Computed values

Ba2La2NiTe2O12 (R-3, No. 148) | HSE06 | theoretical largest gap near EF 4.574 eV | theoretical energy separation between the highest filled and lowest empty states 4.574 eV | largest on-site spin moment 1.758 μ_B
Ga2Sn2Bi(101) slab (I4/mmm, No. 139), 7.5 Å film | WC | work function Φ 3.84 eV
Np2Ni2In (P4/mbm), (100) surface, 10.5 Å film | LDA+SOC (remark: not the ground state; doubtful) | work function Φ 3.49 eV
La2FeCoCGe2 (Cm), (010) surface, 10.1 Å film | HSE06 | theoretical band-gap energy 0.00 eV
Fe8Zn (I4/mmm, No. 139), neutral boron at an interstitial site, 27-atom cell, Zn-rich | r2SCAN | E_f 0.99 eV
orthorhombic perovskite potassium niobium oxide, tantalum atom occupying a niobium lattice site, 1 in 8 | DD-RSH-CAM | theoretical largest gap near EF 4.438 eV | theoretical energy separation between the highest filled and lowest empty states 4.438 eV
NaLiH2S2 (C2), neutral Na-on-Li antisite, 24-atom cell, from the pure elements | r2SCAN | E_f 0.44 eV
MgTaN2(101) slab (I4_1/amd, No. 141), 7.7 Å film | r2SCAN+SOC (remark: doubtful) | work function Φ 2.54 eV
BaMo2WSe3 (P2_1/m, No. 11) | r2SCAN | average DOS within approximately ±0.4 eV of the Fermi level 0.434 states/eV per atom | enthalpy of mixing ΔH_mix from the P63/m end members BaMo3Se3 and BaW3Se3 -1.168 meV/atom
MgNiO3 (Pnma), (100) surface, 5.1 Å film | r2SCAN | ionization energy 6.39 eV
CdO (Fm-3m), S substituting for O, 1 in 16 | PBEsol | energy of substitution 1.74 eV
TaVMo6 (P4/mmm), Nb substituting for Ta, 1 in 4 | HSE06 | average DOS within approximately ±0.4 eV of the Fermi level 0.409 states/eV per atom